First-principles data

We ran DFT-HSE06 on a neutral vacant Mg site (site 4 of 4) in Mg4 Ni5 Sn6 [Cm] (45-atom cell, from the pure elements) (remark: doubtful: it includes the strain energy of another functional's geometry) and found that its energy of formation is 2.27 eV.